compound; symmetry; method; E_f [eV/atom]
Ba₄Nb₂₅O₄₀; P2/m; r²SCAN; -2.69